DFT results

Formula, Symmetry, System, Functional, Remark, Binding energy of the complex (positive if association is favoured) [eV]
Cu, Fm-3m, "Al_Cu + B_i defect complex, separated by 3.17 Å, 3 host atoms adjacent to both, 6 Cu around B, 108-site supercell", DFT-r2SCAN, not checked against measurements; the lone B has another site of nearly the same energy; may not be converged with the k-mesh, -0.012